{"formula": "transition state of the gas-phase protolysis WH2Cp2 + (CH3)2NNH2 → WH(CH3N(CH3)NH)Cp2 + H2", "case": "singlet pathway", "xc": "ωB97X-D3(BJ)", "bond-breaking W···H distance [Å]": 2.36, "breaking-bond W-H MBO": 0.78, "bond-breaking H···N distance [Å]": 1.06, "breaking-bond H-N MBO": 0.78, "forming W–N bond length [Å]": 2.23, "MBO(W···N) for the bond being formed": 0.40}